At the DFT (PBEsol) level, interstitial H in 3C-SiC (F-43m) (charge -1) shows an interatomic separation r(H-Si) for the 4 Si atoms closest to H of 1.82 angstrom, a radial force constant k_r between H and each of its 4 nearest Si neighbours of 0.5 eV/Å², an interatomic separation r(H-C) for the 6 C atoms closest to H of 2.23 angstrom and a radial force constant k_r between H and each of its 6 nearest C neighbours of 2.8 eV/Å². At the DFT (PBEsol) level, H_{N} in beta-trisilicon tetranitride (2c (on the threefold axis) N site, neutral, H relaxed off the site) (remark: its small supercell probably lowers the symmetry) shows a shortest H–Si distance among the neighbors of H and of its initial site of 1.44 angstrom, an interatomic distance from H to its 2nd nearest Si among the neighbours of H and of its original site of 2.03 angstrom, a hydrogen–silicon separation (3rd closest Si atom neighbouring H or its initial position) of 2.12 angstrom, a shortest H–N distance among the neighbors of H and of its initial site of 2.42 angstrom and a d(H–N) for the 2nd–3rd closest N neighboring H or its starting site of 2.51 angstrom.